Formula  Functional  Remark  Result
orthorhombic SrBi2Ta2O9 (110)/orthorhombic PdF4 (110)  r2SCAN+rVV10  -  W_sep 1.43 J m-2; smallest cross-interface atomic separation 1.90 Å; interface dipole barrier -2.72 eV
SiO2 on Si0.75Ge0.25(001)  r2SCAN+rVV10  an idealized interface; not checked against measurements  relaxed-ion inverse interface capacitance 2.8 m²/F; relaxed-ion EOT penalty 1.0 Å
cubic Ir (100)/hexagonal GaN (11-20)  r2SCAN+rVV10  this method failed a lab check: work of separation  W_sep 3.19 J m-2
β-In0.25Al0.75GaO3/β-Al1.25In0.5Ga0.25O3 heterostructure, pseudomorphic on β-Ga2O3(−201)  a dielectric-dependent hybrid with spin–orbit coupling  -  CBM of β-Al1.25In0.5Ga0.25O3 relative to β-In0.25Al0.75GaO3 0.127 eV; calculated bandgap of β-In0.25Al0.75GaO3 5.527 eV; calculated bandgap of β-Al1.25In0.5Ga0.25O3 5.586 eV